Within AM05, Ag3LaO4 (Pm-3n) is found to have a mean atomic volume of 14 Å^3/atom.
vacancy-ordered double perovskite rubidium chloroplatinate was studied in MS-PBEl, where its hole conductivity effective mass (directional harmonic mean) equals 2.838 m_e.
Within DFT-PBEsol, CuGe6Pt3 (R-3m) is found to have a D(E) averaged from about 0.2 eV below to about 0.2 eV above EF of 0.335 states/eV per atom.
Within sX-LDA, Th4N2Sb2SO (C222) is found to have a calculated lowest direct bandgap of 0.463 eV and a median of the optical transition energies of 3.018 eV.